Calculated properties

La₂HgO₂Se₂ [P4₂/nmc, no. 137] was studied in r2SCAN, where its formation energy equals -2.5 eV per atom.